First-principles data

isolated neutral C–Y atom pair, lowest-energy state found, separate α and β spatial orbitals by scalar-relativistic r2SCAN => ⟨S²⟩ at 0.9 Å 0.75, ⟨S²⟩ at 1 Å 0.75, ⟨S²⟩ at 1.1 Å 0.75, ⟨S²⟩ at 1.2 Å 0.75, ⟨S²⟩ at 1.3 Å 0.75, ⟨S²⟩ at 1.4 Å 0.75
isolated neutral O–Ge atom pair, lowest-energy state found, separate α and β spatial orbitals by scalar-relativistic r2SCAN => ⟨S²⟩ at 0.45 Å 0.00, ⟨S²⟩ at 0.5 Å 2.00, ⟨S²⟩ at 0.6 Å 2.00, ⟨S²⟩ at 0.7 Å 2.01, ⟨S²⟩ at 0.8 Å 0.00, ⟨S²⟩ at 0.9 Å 0.00
isolated neutral Nb–Hf atom pair, lowest-energy state found, separate α and β spatial orbitals by scalar-relativistic r2SCAN => ⟨S²⟩ at 1.4 Å 0.75, ⟨S²⟩ at 1.5 Å 0.75, ⟨S²⟩ at 1.6 Å 0.76, ⟨S²⟩ at 1.8 Å 1.76, ⟨S²⟩ at 2 Å 3.80, ⟨S²⟩ at 2.2 Å 3.91
isolated neutral Ca–Sc atom pair, lowest-energy state found, separate α and β spatial orbitals by scalar-relativistic r2SCAN => ⟨S²⟩ at 0.2 Å 0.79, ⟨S²⟩ at 0.25 Å 3.75, ⟨S²⟩ at 0.3 Å 3.75, ⟨S²⟩ at 0.35 Å 3.75, ⟨S²⟩ at 0.4 Å 0.76, ⟨S²⟩ at 0.45 Å 0.76
isolated neutral Na–Ta atom pair, lowest-energy state found, separate α and β spatial orbitals by scalar-relativistic r2SCAN => ⟨S²⟩ at 2 Å 6.13, ⟨S²⟩ at 2.2 Å 6.07, ⟨S²⟩ at 2.4 Å 6.07, ⟨S²⟩ at 2.6 Å 6.06
isolated neutral Cr–I atom pair, lowest-energy state found, separate α and β spatial orbitals by scalar-relativistic r2SCAN => ⟨S²⟩ at 1.3 Å 8.77, ⟨S²⟩ at 1.4 Å 8.79, ⟨S²⟩ at 1.5 Å 8.80, ⟨S²⟩ at 1.6 Å 8.79, ⟨S²⟩ at 1.8 Å 8.79, ⟨S²⟩ at 2 Å 8.79
isolated neutral F–Pb atom pair, lowest-energy state found, separate α and β spatial orbitals by scalar-relativistic r2SCAN => ⟨S²⟩ at 0.25 Å 3.76, ⟨S²⟩ at 0.3 Å 3.76, ⟨S²⟩ at 0.35 Å 1.76, ⟨S²⟩ at 0.4 Å 3.76, ⟨S²⟩ at 0.45 Å 3.76, ⟨S²⟩ at 0.5 Å 3.76
isolated neutral Cl–V atom pair, lowest-energy state found, separate α and β spatial orbitals by scalar-relativistic r2SCAN => ⟨S²⟩ at 0.2 Å 2.02, ⟨S²⟩ at 0.25 Å 0.00, ⟨S²⟩ at 0.3 Å 0.00, ⟨S²⟩ at 0.35 Å 0.00, ⟨S²⟩ at 0.4 Å 2.00, ⟨S²⟩ at 0.45 Å 2.01
isolated neutral He–Se atom pair, lowest-energy state found, separate α and β spatial orbitals by scalar-relativistic r2SCAN => ⟨S²⟩ at 2.2 Å 2.01, ⟨S²⟩ at 2.4 Å 2.01, ⟨S²⟩ at 2.6 Å 2.01, ⟨S²⟩ at 2.8 Å 2.01
isolated neutral B–Si atom pair, lowest-energy state found, separate α and β spatial orbitals by scalar-relativistic r2SCAN => ⟨S²⟩ at 0.7 Å 0.76, ⟨S²⟩ at 0.8 Å 0.76, ⟨S²⟩ at 0.9 Å 0.76, ⟨S²⟩ at 1 Å 0.76, ⟨S²⟩ at 1.1 Å 0.76, ⟨S²⟩ at 1.2 Å 0.95
an isolated pair of neutral Sc and Xe atoms, lowest electronic state found, spin-unrestricted by scalar-relativistic r2SCAN => ⟨S²⟩ at 0.6 Å 0.76, ⟨S²⟩ at 0.7 Å 0.75, ⟨S²⟩ at 0.8 Å 0.75, ⟨S²⟩ at 0.9 Å 0.76, ⟨S²⟩ at 1 Å 3.76, ⟨S²⟩ at 1.1 Å 8.76
isolated neutral K–Ru atom pair, lowest-energy state found, separate α and β spatial orbitals by scalar-relativistic r2SCAN => ⟨S²⟩ at 0.6 Å 0.75, ⟨S²⟩ at 0.7 Å 0.75, ⟨S²⟩ at 0.8 Å 0.75, ⟨S²⟩ at 0.9 Å 0.76, ⟨S²⟩ at 1 Å 0.75, ⟨S²⟩ at 1.1 Å 0.75